Calculated properties

Task: estimate the PBE+U result for Rb6Ni2O5 in P42/mnm.
Answer: formation energy -1.22 eV/atom